formula  symmetry  system  theory  remark  mean electron mass [m_e]
CBr3F3Ge  No. 12  same cell size and shape as CCl3F3Ge  LDA  -  1.24
AgGaSe2O8  No. 12  [001] axis strained uniaxially by +3.6%  PBEsol  -  0.42
C26H16Te2  No. 14  -  MS0  doubtful  1.66
C8H7ClO2Ru  P-1  +3% biaxial strain in the (001) plane, other dimensions held  HSE06+D3(BJ)  -  2.76
Ba2GeO2S2  No. 11  -  PBEsol  -  0.57
K2O  R-3m  -  PBEsol  -  0.53
orthorhombic zinc germanium dinitride  -  [001] axis strained uniaxially by +1%  mBJ  -  0.25
tantalum molybdenum oxide (Ta2MoO8)  No. 35  +0.8% biaxial strain parallel to (100)  r2SCAN  doubtful: the k-points may have missed a band edge, or a crossing of bands  3.70